Computed values

We ran r²SCAN on the recoil ejection of CuF from the surface of initially clean Cu(111) surface with F at a coverage of 6.1 × 10¹⁴ cm⁻² (kick along the outward normal to the group CuF as a whole with ligands that it shared with its neighbours, which has 9 Cu-Cu and 2 F-Cu bonds to the surface and whose Cu lies 1.44 Å below the highest atom, 0.66 nm² cell at 0 K) and found that its mean length of its Cu–Cu bonds with the surface prior to the kick is 2.52 Å, its mean F–Cu anchoring bond length, pre-kick is 2.07 Å, its intragroup Cu-F bond length before the kick is 2.07 Å, its pre-recoil total Bader charge of the fragment is -0.49 e, its Bader charge on the kicked Cu atom before the kick is 0.20 e and its mean Bader charge on the bonded Cu neighbors before the kick is 0.14 e.